Compound; System; Functional; Remark; Result
C adatom on Al-terminated Ni2Al3(10-11); -; optB88-vdW//rev-vdW-DF2; the same calculation in rev-vdW-DF2 missed its lab check; reaction energy of formation from gaseous CH4 and gaseous H2 0.99 eV
SiH2I(ads) on Si-terminated t-MoSi2(112) (Br precoverage = 6.5 nm⁻²); in-plane cell area 1.24 nm²; optB88-vdW//rev-vdW-DF2; "the same calculation in rev-vdW-DF2 missed its lab check on clean surfaces; the surface itself rearranges; the layer has a lower arrangement that the search missed"; "E_f [SiH4(g)/HI(g)/H2(g) reference] -0.78 eV; ΔE_ads relative to the clean surface (positive = weaker adsorption) 0.99 eV"
cyclo[CCCHCCH(O)CH] surface species on iridium (100); -; rev-vdW-DF2; this method missed its lab check; E_f [H2O(g)/CH4(g)/H2(g) reference] 7.50 eV
Si vacancy near the SiO2 interface with fully relaxed (001)-oriented Si0.25Ge0.75; 1.0 Å into the Si0.25Ge0.75 from interface 1, at a site bonded to 1 Ge + 1 O + 2 Si, Fermi level at the VBM of Si0.25Ge0.75, against Si; HSE06; "one site in one model; includes a wider rearrangement of the stack; its rebonding leaves an atom further out short of a bond; not checked against measurements"; E^f (q = +1) 2.90 eV